Formula	Symmetry	Method	Spin Hall conductivity σSH from the HSE06 hybrid functional [ħ/e S/cm]	Collinear spin Hall conductivity from HSE06 with spins parallel to the spin current [ħ/e S/cm]
Li₃Rh	Pnma, no. 62	HSE06, intrinsic part, bands filled at 300 K	129	44
Bi4Te	P3m1	HSE06, intrinsic part, bands filled at 300 K	813	193